Calculated properties

compound; space group; theory; result
S5Sc6; C2/m, No. 12; r2SCAN meta-GGA; volume 18.7 Å³/atom
Sr3Ir4Pb13; Pm-3n; r2SCAN meta-GGA; formation energy -0.26 eV/atom
MnOs; P-6m2, No. 187; r2SCAN meta-GGA; formation energy 0.01 eV/atom
Sc3NiSi3; C2/m; r2SCAN meta-GGA; bulk modulus 119 GPa
Al2GeTe; I-42d; HSE06 hybrid DFT; computed least direct gap 1.61 eV
Cl7Cs3Mg2; I4/mmm, No. 139; r2SCAN meta-GGA; net magnetic moment 0.00 μB/atom
Al5Mn3; I4/mmm, No. 139; r2SCAN meta-GGA; volume 14.1 Å³/atom
Al5N6Ta; C2/m, No. 12; r2SCAN meta-GGA; volume 8.8 Å³/atom